{"formula": "InGaSSe", "case": "sheet", "xc": "PW91", "calculated bandgap energy [eV]": 1.96}
{"formula": "rhombohedral Al3 Mn1 O6", "sg": "R3, rhombohedral", "xc": "r2SCAN", "calculated bandgap energy [eV]": 0.00}
{"formula": "trigonal Al1 B3 N2 Sb2", "sg": "P3m1, trigonal", "xc": "PBEsol", "calculated bandgap energy [eV]": 0.00}
{"formula": "monoclinic Mg3 Pb1 Se2 Te2", "sg": "Cm, monoclinic", "case": "cell parameters taken from PbCd3Se2Te2", "xc": "GLLB-SC", "calculated bandgap energy [eV]": 3.07}
{"formula": "monoclinic ordered Cd0.75Zn0.25Te0.5Se0.5", "sg": "Pm, monoclinic", "case": "ε_biax = -2.25% in the (001) plane, all other strains zero", "xc": "HSE06", "calculated bandgap energy [eV]": 1.45}
{"formula": "Sn2CGe", "sg": "R3m", "case": "+2% uniaxial strain along [1-100]", "xc": "PBEsol", "calculated bandgap energy [eV]": 0.00}
{"formula": "monoclinic ordered GaP0.25As0.25Sb0.5", "sg": "Pm, monoclinic", "case": "ε = +2.4% along [100], all other strain components zero", "xc": "PBE", "calculated bandgap energy [eV]": 0.00}
{"formula": "orthorhombic Ag1 Mo3", "sg": "Cmmm, orthorhombic", "xc": "LDA", "calculated bandgap energy [eV]": 0.00}
{"formula": "O1 Pb1", "case": "two-dimensional structure, uniaxial ε = +2% along the shortest lattice translation", "xc": "PBE0@PBE", "calculated bandgap energy [eV]": 4.47}
{"formula": "hexagonal Ag1 Cu1 Li2 S2", "sg": "P-6m2, hexagonal", "case": "cell parameters taken from NaLi2CuS2", "xc": "PBEsol", "remark": "doubtful: the gap is so narrow that the bands may be crossed or inverted", "calculated bandgap energy [eV]": 0.11}
{"formula": "tetragonal ordered In0.75Ga0.25Se", "sg": "I-42m, tetragonal", "case": "cell parameters taken from In3GaTe4", "xc": "PBE", "calculated bandgap energy [eV]": 0.52}
{"formula": "ScBiSb2Se6", "case": "sheet", "xc": "WC", "calculated bandgap energy [eV]": 0.81}
{"formula": "MnPS3", "sg": "C2/m", "case": "+1.8% shear strain between [010] and [100]", "expt.": "unstrained MnPS3 (monoclinic, C2/m): band gap 3.0 eV", "xc": "LDA", "calculated bandgap energy [eV]": 0.76}
{"formula": "trigonal Au1 Cu1 Sb2", "sg": "P-3m1, trigonal", "xc": "revPBE+D3(BJ)", "calculated bandgap energy [eV]": 0.00}
{"formula": "trigonal ordered Mg0.25Zn0.75S0.75Se0.25", "sg": "P3m1, trigonal", "xc": "HSEsol", "calculated bandgap energy [eV]": 2.92}
{"formula": "rhombohedral Ga2 Li3", "sg": "R-3m, rhombohedral", "case": "cell parameters taken from Li3Al2", "xc": "PBEsol", "calculated bandgap energy [eV]": 0.00}
{"formula": "rhombohedral ordered Sc0.8In0.2N", "sg": "R-3m, rhombohedral", "case": "[11-20] axis strained uniaxially by +0.75%", "xc": "LAK", "calculated bandgap energy [eV]": 1.06}
{"formula": "La2O3", "sg": "P6/mmm", "case": "-2% biaxial strain in the (0001) plane", "expt.": "unstrained La2O3 (P-3m1): band gap 6.0 eV (indirect, approximate)", "xc": "r2SCAN", "calculated bandgap energy [eV]": 1.81}
{"formula": "cubic ordered Si0.125Ge0.875", "sg": "P-43m, cubic", "case": "ε_biax = -1% in the (001) plane", "xc": "PBEsol", "remark": "doubtful: the gap is so narrow that the bands may be crossed or inverted", "calculated bandgap energy [eV]": 0.03}
{"formula": "CdPbS2", "sg": "R3m", "case": "on the lattice of CdHgS2", "xc": "GLLB-SC", "calculated bandgap energy [eV]": 1.57}
{"formula": "trigonal Al1 O3 Y1", "sg": "P3m1, trigonal", "case": "ε_biax = +1% in the (0001) plane", "xc": "HSE06@PBE", "calculated bandgap energy [eV]": 4.54}
{"formula": "monoclinic Pt2 Ta1 Te6", "sg": "C2/m, monoclinic", "case": "at a pressure of 4.5 GPa", "xc": "rev-vdW-DF2", "calculated bandgap energy [eV]": 0.00}
{"formula": "zinc-blende GaN", "sg": "F-43m", "expt.": "band gap 3.23 eV (zincblende, direct, modulated photoreflectance)", "xc": "GW (G0W0 from PBEsol)", "calculated bandgap energy [eV]": 2.92}
{"formula": "S4 V1 W1", "case": "two-dimensional structure, biaxial strain ε_∥ = +2.4%", "xc": "PBE+SOC", "calculated bandgap energy [eV]": 0.00}